Calculated properties

With r2SCAN+D3(BJ), we obtain for Hf2PS2 (R-3m) a density of 7.388 g cm⁻³, a mean NN distance of 2.550 Å, an a of 3.634 Å, a length of lattice vector c of 26.66 Å and an avg. NN distance at the S site (3 neighbors) of 2.537 Å.